Computed values

| formula | space group | system | theory | least direct gap by G0W0 from r2SCAN [eV] | excess of the least direct gap over the band gap by G0W0 from r2SCAN [eV] | experiment |
|---|---|---|---|---|---|---|
| zinc-blende ZnSe | F-43m | start: r²SCAN | G₀W₀@r²SCAN | 2.78 | 0.00 | band gap 2.8 eV (0 K) |